We ran DFT (PBEsol) on Al3BAsP3 (Cm, #8) and found that its formation energy is -0.37 eV per atom.

When Zr2CrN3 (Immm) is calculated with r2SCAN+rVV10 (remark: doubtful: it includes the strain energy of another functional's geometry), the formation energy is -1.58 eV per atom.

We ran r2SCAN meta-GGA on In2ZrHf3Mg2 (Fmmm, #69) and found that its formation energy is -0.14 eV per atom.

When PdCaO3 (Cmcm, #63) is calculated with MACE-MPA-0 (machine-learned potential), the formation energy is -1.62 eV per atom.